compound; theory; remark; result
SiFI2 on δ-Ni2Si(100), Ni-terminated, in the b < a < c axis setting; rev-vdW-DF2; some starts fell apart, so it may be short-lived; "nearest surface Ni distance from adsorbate Si 2.20 Å; nearest surface Ni distance from adsorbate I 2.55 Å; F-Si bond length of the adsorbed species 1.61 Å; max. Si-I bond length (adsorbate) 2.79 Å"
SiCl2CH3* on Ni(111); rev-vdW-DF2; -; "nearest surface Ni distance from adsorbate Si 2.19 Å; nearest surface Ni distance from adsorbate Cl 2.41 Å; C-H bond length of the adsorbed species 1.10 Å; C-Si bond length of the adsorbed species 1.88 Å; Si-Cl bond length of the adsorbed species 2.20 Å"